Crystal & Space group & System & Method & Remark & VBM depth below vacuum [eV] \\
\hline
tetragonal K$_2$OsO$_2$Cl$_4$ & I4/mmm & (101)-oriented surface, t$_{film}$ = 21.7 Å & HISS & - & 7.9 \\
tetragonal MgZn$_2$Se$_3$ (magnesium zinc selenide) & I$\bar{4}$m2 & (100)-oriented surface, t$_{film}$ = 4.0 Å & PBEsol+D3 & - & 6.2 \\
tetragonal Pb$_2$SSe & I4$_1$/amd & (110)-oriented surface, t$_{film}$ = 8.5 Å & TASK & - & 4.7 \\
Sr2CN2F2 & P-3m1 & (11-20) surface, 10.0 Å film & DFT (r2SCAN) & - & 4.1 \\
cubic BaF$_2$ & Fm$\bar{3}$m & (110)-oriented surface, t$_{film}$ = 8.7 Å & PBEsol+D3 & doubtful: the pseudopotential, basis or grid may have caused an error & 6.1 \\
Rb2OsO4 & I-42m & (101) surface, 10.2 Å film & MS1 & - & 4.1 \\
SbTeCl & - & neutral vacant Sb site in a sheet, 36 atoms/cell & LAK & doubtful & 5.3 \\
FrTlCl$_3$ (francium thallium chloride) & - & (110) film, ~8 Å thick, outermost Cl replaced by Br & HSEsol & - & 7.0 \\